DFT results

## Ga4N3As (Cm), (010) surface, thickness t = 5.0 Å
LDA results
ionisation energy: 5.58 eV

## YAgS2 (P-42_1m), (001) surface, thickness t = 16.3 Å
r²SCAN results
ionisation energy: 5.37 eV